Formula  Symmetry  System  Functional  Remark  Result
a-In-Zn-O (cation ratio In:Zn = 1:3)  -  Zn atom (neighbours O at 1.95, 1.99 and 2.07 Å; H at 1.62 Å; nearest metal Zn at 2.74 Å; 1.62 Å from the defect) at an O vacancy with one H 3.2 Å away (charge -1; as H on metal; the missing O was bonded to 4 Zn; the metals nearest to the vacant site are Zn at 1.5 Å, Zn at 1.6 Å, Zn at 2.0 Å, Zn at 2.7 Å and Zn at 3.2 Å)  HSE06 ΔSCF on r²SCAN geometries  not checked against measurements; a learned potential made the glass; it may ionize in a larger cell; metals trap two of the electrons, and in HSE06 such forms are almost never as stable as charge +1; without the cell's charged background, about 0.2 eV higher per unit of positive charge  Zn 2p core-level binding energy shift relative to the Zn average in the defect-free film 0.18 eV
reactant complex of the gas-phase abstraction Mo((CH3)3CN)2(N(CH3)2)2 + CH3 → Mo((CH3)3CN)2(CH3NCH2)(N(CH3)2) + CH4  -  spin-1/2 state  ωB97X-D3(BJ)  -  scissile C–H bond distance 1.11 angstrom; Mayer bond order of the C–H bond broken in the reaction 0.95; C–H separation for the bond created by the reaction 3.13 angstrom; MBO of the C–H bond that forms in the reaction 0.00
AlSb (F-43m) with 6.25% of the Al atoms replaced by Ge (1.1×10²¹ cm⁻³)  -  periodically arranged neutral impurities, cell dimensions from r2SCAN+rVV10 for the undoped crystal, no spin-orbit interaction  LAK on r²SCAN geometries  not checked against measurements  mag. moment/dopant 0.88 Bohr magnetons; on-site magnetic moment of germanium 0.12 Bohr magnetons; magnetization on the sites adjacent to Ge 0.34 Bohr magnetons
a-Ga-Zn-O (cation ratio Ga:Zn = 5:1)  -  O atom (bonded to 3 Ga; 3.98 Å from the defect) at interstitial H (charge -1; as a hydroxyl; nearest metals Zn at 2.5 Å, Ga at 2.5 Å, Zn at 2.6 Å, Ga at 2.8 Å and Ga at 3.0 Å)  r²SCAN  not checked against measurements; a learned potential made the glass; metals trap two of the electrons; without the cell's charged background, about 0.2 eV higher per unit of positive charge; with the core hole its sign may differ  initial-state chemical shift of the O 1s binding energy from its mean in the defect-free film -0.13 eV; initial-state O 1s core-level binding energy shift relative to the same atom in the defect-free structure 0.08 eV
HfZrO₄  Pc, #7  Mg-Y pair (Mg_Hf–Y_Hf), polar orthorhombic phase, Hf and Zr in alternate (001) planes, charge 0, spin 1/2, about C1 symmetry, nucleus: Zr with 7 O at 2.05 to 2.27 Å, 2.09 Å from the atom with the most spin  HSE06  a lower, rearranged state exists  quadrupole interaction constant eQV_zz/h for zirconium-91 25.1 MHz; asymmetry parameter η 0.77; integrated spin magnetization in the atom's Voronoi volume -0.015 electrons; local s-channel spin population (PAW-sphere projection) -0.003 electrons; p-orbital spin population in the atom's PAW sphere -0.001 electrons; N_d↑ − N_d↓ in the atom's PAW sphere -0.012 electrons
C_O with added H near the a-HfO₂/a-In₃GaZn₂O₈ interface  -  d_int = 6.4 Å (in a-In₃GaZn₂O₈, from interface #2)  r²SCAN  one site in one model; one charge is only metastable; the passivant doesn't stay bonded at the defect; includes a wider rearrangement of the stack; the same calculation in HSE06 missed its lab check  E(+7/+6) − E_V, with E_V of amorphous In₃GaZn₂O₈ 2.80 eV; E(+5/+4) − E_V, with E_V of amorphous In₃GaZn₂O₈ 3.30 eV
Pd in place of one Ti atom 2.8 Å below the Si/Ti-terminated C54-TiSi2(131) surface  -  axes a < b < c  r²SCAN+rVV10 on rescaled rev-vdW-DF2 geometries  the same calculation in rev-vdW-DF2 missed its lab check on pure metals  E_f(Pd_Ti) with respect to solid Pd and Ti 1.63 eV; segregation energy relative to the equivalent site 4.6 Å below the surface (negative if this site is favored) 0.28 eV
gas-phase reaction HfH₂(CH₃O)₂ + H₂ → HfH₃(CH₃O) + CH₃OH  -  -  PBE0-D3(BJ)//ωB97X-D3(BJ)  the same calculation in ωB97M-V missed its lab check on activation energies; the saddle lies below the separated products  activation enthalpy at 298 K relative to the separated reactants on the singlet surface 126.7 kJ/mol
2H-AlN  -  Y-vacancy pair (Y_Al–Va_N), charge -1, spin 1, about Cs symmetry, nucleus: N with 4 Al at 1.87 to 1.94 Å, 3.56 Å from the atom with the most spin, mean of 2 alike  HSE06  the ground state is unsure  ¹⁴N A-tensor eigenvalue of smallest magnitude 12.4 MHz; nitrogen-14 hyperfine interaction tensor eigenvalue with the middle absolute value 12.5 MHz; largest-magnitude principal value of the ¹⁴N hyperfine tensor 16.3 MHz; part of the ¹⁴N hyperfine constant a_iso due to core-electron spin polarization -0.97 MHz
wurtzite ZnO  P6₃mc, #186  vacancy-H pair (Va_Zn–Hᵢ), total spin moment of 1 μB in the 0 charge state and 0 μB in the -1 charge state  HSE06  from an extrapolated curve; such barriers missed their lab check, and real ones can be far lower  Marcus barrier for electron capture in charge state 0 0.48 eV; classical barrier for hole capture at charge state -1 (configuration-coordinate diagram) 0.01 eV; hole capture barrier from Marcus theory (initial charge state -1) 0.00 eV
gas-phase ion-pair formation e⁻ + BBr3(NHMe2) → BBr2(NHMe2)⁺ + Br⁻ + e⁻  -  -  PBE0-D3(BJ)//ωB97X-D3(BJ)  not checked against measurements  thermochemical threshold at 0 K 6.19 eV
a-InGaZnO₄ (cooling rate 3 K/ps)  -  Ga atom (with a share of the trapped electrons; neighbours O at 1.85, 1.90 and 1.90 Å; nearest metal Zn at 2.71 Å; 1.59 Å from the defect) at an O vacancy (charge 0; the missing O was bonded to 1 In, 1 Ga and 1 Zn; nearest metals Ga at 1.6 Å, Zn at 1.6 Å, In at 1.9 Å, Ga at 3.5 Å and Ga at 3.6 Å)  LAK on r²SCAN geometries  such values missed their lab check; a learned potential made the glass  ⁷¹Ga quadrupole coupling constant (C_Q) -9.7 MHz; electric field gradient asymmetry parameter 0.47
the reaction MoCp2Cl2(g) + 6 HCHO(g) → Mo(s) + 5 C2H2(g) + 6 CO(g) + 5 H2(g) + 2 HCl(g)  -  -  r²SCAN+rVV10//rev-vdW-DF2  this method missed its lab check, putting depositions too far uphill  reaction energy without zero-point or thermal corrections 15.15 eV; Gibbs free energy change at 200 °C for gaseous reactants and products each at 1 bar 5.93 eV; Gibbs free energy change at 300 °C for gaseous reactants and products each at 1 bar 4.33 eV; Gibbs free energy change at 400 °C for gaseous reactants and products each at 1 bar 2.71 eV
α-cristobalite SiO2(101) with 4.9 single silanols per nm²  -  adsorbed product of the step O-H* + Sn(tBu)(NMe2)3 → O-Sn(tBu)(NMe2)2* + HNMe2, coverage 0.61 per nm²  r²SCAN on r²SCAN+rVV10 geometries  the product may have lower forms  vacuum level (VL) shift due to the adsorbate, referenced to the adsorbate-free surface -1.09 eV
uncovered (110) face of tungsten  -  C atom (bonded to O and Ru, and to 3 W of the surface; one of 2 alike) of intact adsorbed tricarbonyl(1,3-cyclohexadiene)ruthenium, coverage 0.88 × 10¹⁴ cm⁻²  RPBE ΔSCF on r²SCAN+rVV10 geometries  its lab check passed, but had no case like this; partly dissociated, with a bond stretched by over 18%  C 1s core-level binding energy relative to E_F (calibrated against one experimental peak) 284.71 eV
intermediate in the aqueous oxidation of the Si-B bond of SiF3-BH3⁻ (a cluster model of boron-doped silicon) by peracetic acid  -  3 further explicit waters, etchant at 1 mol/L, multistep oxidation; at this point: adduct  ωB97M-V/SMD//B3LYP-D4  -  Si-B Wiberg bond order (bond to the leaving group) 0.93; IAO net charge q(Si) of the central atom 1.70 e; IAO atomic charge on the departing B atom -0.83 e; WBI of the newly formed Si–O bond 0.41
unmodified HfO₂(001) in the monoclinic phase  -  ordered monolayer of the carboxylic acid C13H23F3O2 (R-COOH → RCOO* + H*, R = 12,12,12-trifluorododecyl, H* on a surface anion), molecular coverage 2.53 nm⁻², 2 per periodic cell  rev-vdW-DF2  this kind of calculation missed its lab check; such tilts were far too large; includes a rearrangement of the surface  avg. tail tilt vs. surface normal 63 deg
cubic Rh  Fm3̄m, #225  randomly distributed W_Rh substitutional defects, mean over directions with stationary atoms, 2.9 defects for every 100 sites of the host lattice  r²SCAN + Kubo-Greenwood on PBEsol geometries  -  residual resistivity ρ_0 7.1 μΩ-cm; ratio of residual resistivity ρ_0 to defect content 2.5 μΩ cm per % of sites
shorted PbZr₀.₅Ti₀.₅O₃-based FeCAP (P4mm phase, (001) orientation) with Au(001) electrodes  -  16 cation planes thick, ending in (Zr,Ti)O2 below and PbO above, ordered alloy, fcc Au strained to fit the film, abrupt single-domain model  PBEsol on r²SCAN+rVV10 geometries  not checked against measurements; sensitive to the k-mesh  Φ_Bn(P↑) − Φ_Bn(P↓), averaged over both interfaces -0.08 eV
a-In-Ga-O (cation ratio In:Ga = 1:1)  -  O atom (bonded to 3 In and 1 Ga; 2.89 Å from the defect) at interstitial H (charge -1; as a hydroxyl; nearest metals Ga at 2.6 Å, In at 2.7 Å, In at 2.9 Å, In at 2.9 Å and Ga at 2.9 Å)  HSE06 on r²SCAN geometries  such values missed their lab check; a learned potential made the glass; metals trap two of the electrons, and in HSE06 such forms are almost never as stable as charge +1  ¹⁷O quadrupolar coupling constant C_Q 3.37 MHz
Al₂O₃ on the Ga-terminated (001) face of GaSb  -  O atom (bonded to 1 Al at 1.81 Å and 2 Ga at 1.89 to 1.95 Å; 0.5 Å into the amorphous Al2O3 from the interface) in a stack  r²SCAN ΔSCF on HSE06 geometries  atoms' shifts narrowly missed their lab check; one small model of the interface  ΔE_B(O 1s) referenced to the average line position inside the a-Al₂O₃ layer -0.87 eV
clean θ-TaN(0001) (Ta-terminated)  -  ordered monolayer of the thiol C6H6S (R-SH → RS* + ½ H2, R = phenyl), molecular coverage 3.36 nm⁻², 1 per periodic cell  rev-vdW-DF2  this kind of calculation missed its lab check; such tilts were far too large; a ring has leant over, and binds through its carbons  θ_tilt of the chains (vs surface normal) 65 deg
bare tetragonal SrTiO3(001), TiO2-ended  -  ordered monolayer of the alcohol C10H5F17O (R-OH → RO* + H*, R = 1H,1H,2H,2H-perfluorodecyl, H* on a surface anion), molecular coverage 1.65 nm⁻², 1 per periodic cell  r²SCAN+rVV10 on rev-vdW-DF2 geometries  not checked against measurements  reaction energy per molecule relative to the uncoated surface and gas-phase molecules (negative = favorable) -2.81 eV
N_Si close to the HfO₂–Si(001) interface  -  1.8 Å into the silicon from its upper (001) interface with HfO₂ (interface 1)  HSE06  one site in one model; a metastable level; includes a wider rearrangement of the stack; its rebonding leaves an atom further out short of a bond; this method missed its lab check  thermodynamic transition level ε(-2/-3) relative to the Si valence band maximum 0.89 eV
reaction Ru(chd)(CO)3* → Ru(chd)(CO)2* + CO* on Ru(10-15) precovered with 5.9 O per nm²  -  1.69 nm² cell, chd: 1,3-cyclohexadiene  harmonic transition-state theory on rev-vdW-DF2  this method missed its lab check on clean surfaces' barriers; a ligand is bound by another atom than usual; the layer rearranges into a higher form than its reference, and a lower one may exist; an adsorbed state may be short-lived; the search may have missed a lower arrangement of the layer; may be too fast, as any rise to the separated fragments isn't counted  log10 k_f(200 °C) in s⁻¹ 12.0; log10 k_f(300 °C) in s⁻¹ 12.1; log10 k_f(400 °C) in s⁻¹ 12.2
the product complex of the gas-phase protolysis Hf(CH3O)4 + HBr → Hf(CH3O)3Br + CH3OH  -  singlet  ωB97X-D3(BJ)  -  scissile Hf–O bond distance 2.32 angstrom; Mayer bond order of the Hf–O bond broken in the reaction 0.31; scissile H–Br bond distance 2.72 angstrom; Mayer bond order of the H–Br bond broken in the reaction 0.03; Hf–Br separation for the bond created by the reaction 2.60 angstrom; MBO of the Hf–Br bond that forms in the reaction 0.79
ScF₃(100) at its fivefold site  -  reaction Sc* + 3 F* + 3 H2O(g) → Sc vacancy + Sc(OH)3(g) + 3 HF(g) at a top Sc atom (originally bonded to 5 F), 1.62 nm² surface cell  r²SCAN+rVV10  this method missed its lab check on which materials etch; includes a rearrangement of the surface; the vacancy's form may be peculiar to r2SCAN+rVV10  overall reaction energy per atom removed 7.32 eV
amorphous indium gallium zinc oxide with an atomic ratio of In:Ga:Zn = 2:3:1  -  Ga atom (bonded to 5 O at 1.89 to 1.99 Å), quenched, defect-free, sample ID 3  LAK on r²SCAN geometries  such values missed their lab check; a learned potential made the glass  ⁷¹Ga quadrupole coupling constant (C_Q) 23.0 MHz
normal Si-O bond in the near-interface region of SiO₂ on the polar faces of 4H-SiC (interface model 3)  -  0.2 Å into the amorphous SiO2 from interface 1, the Si face, (0001), of 4H-SiC against SiO2, total charge 0, reaction: Si-O + NH3 → Si-NH2 + H-O  RPBE + transition-state theory with a kT/h prefactor  one path at one site in one model; the bonds that change differ from those named; not checked against measurements  log10(k_f/s⁻¹) with zero-point energy correction at 125 °C -10.2; log10(k_f/s⁻¹) with zero-point energy correction at 400 °C -0.5; common logarithm of the zero-point-corrected back-reaction rate in s⁻¹ at 125 °C -1.2; common logarithm of the zero-point-corrected back-reaction rate in s⁻¹ at 400 °C 4.8
wurtzite GaN  -  As-Be pair (As_N–Be_Ga), lowest-energy configuration for each charge state  HSE06  not checked against measurements  hydrostatic strain-induced shift in formation energy for charge state q = +1 at ΔV/V = -1.5%, with E_F at the valence band maximum 162 meV; hydrostatic strain-induced shift in formation energy for charge state q = +1 at ΔV/V = +1.5%, with E_F at the valence band maximum -170 meV; change in defect formation energy at -2% biaxial strain in the (001) plane for charge state +1, with the Fermi level at the VBM 189 meV; change in defect formation energy at +2% biaxial strain in the (001) plane for charge state +1, with the Fermi level at the VBM -159 meV; formation enthalpy change of the defect in charge state +1 with uniaxial loading along [100] to -1% strain, preferred orientation, Fermi energy at the valence-band edge -46 meV; formation enthalpy change of the defect in charge state +1 with uniaxial loading along [100] to +1% strain, preferred orientation, Fermi energy at the valence-band edge -106 meV
a-Ga-Zn-O (cation ratio Ga:Zn = 1:2)  -  Zn atom (bonded to 4 O; 3.32 Å from the defect) at an O vacancy (charge +2; the missing O was bonded to 1 Ga and 3 Zn; nearest metals Zn at 2.3 Å, Zn at 2.8 Å, Zn at 3.3 Å, Zn at 3.3 Å and Zn at 3.6 Å)  r²SCAN  not checked against measurements; a learned potential made the glass; includes a lasting rearrangement of the glass; without the cell's charged background, about 0.2 eV higher per unit of positive charge; with the core hole its sign may differ  initial-state chemical shift of the Zn 1s binding energy from its mean in the defect-free film 0.17 eV; initial-state Zn 1s core-level binding energy shift relative to the same atom in the defect-free structure 0.34 eV
monoclinic ZrO2  P21/c  Ca on Zr's site next to Cl on O's site, charge 0, spin 1/2, on the O site with 3 Zr at a mean 2.09 Å, about C1 symmetry, nucleus: Zr with 7 O at 2.05 to 2.25 Å, 4.5 Å from the atom with the most spin  PBEsol on HSE06 geometries  this charge is never the stable one; the isotropic part lacks core polarization  ⁹¹Zr dipolar hyperfine term T (A∥ = a_iso + 2T) -2.22 MHz